[r²SCAN] orthorhombic ZnSiN2 [Pna21], +3.6% shear strain between [001] and [100] (remark: without LO-TO splitting): highest zone-center phonon = 947 cm⁻¹
[GGA-PBEsol] thallium cobalt trichloride [No. 194], under biaxial strain of -2.4% in the (10-10) plane (remark: without LO-TO splitting): highest zone-center phonon = 272 cm⁻¹
[r²SCAN] Ge2CdS2Te [P3m1] (remark: without LO-TO splitting): highest zone-center phonon = 239 cm⁻¹
[MACE-MPA-0 (machine-learned potential)] NbAuB [P-62m] (remark: without LO-TO splitting): highest zone-center phonon = 436 cm⁻¹
[r²SCAN] ZnPb2SSe2 [No. 44] (remark: without LO-TO splitting): highest zone-center phonon = 201 cm⁻¹
[HSE] SrCaBr2 [R-3m], -1.5% uniaxial strain along [1-100] (remark: without LO-TO splitting): highest zone-center phonon = 154 cm⁻¹
[GGA-PBEsol] CaCu4In [F-43m], -0.75% uniaxial strain along [001] (remark: without LO-TO splitting): highest zone-center phonon = 262 cm⁻¹
[GGA-PBEsol] Ga3InP2As2 [No. 156], at a pressure of 4 GPa (remark: without LO-TO splitting): highest zone-center phonon = 386 cm⁻¹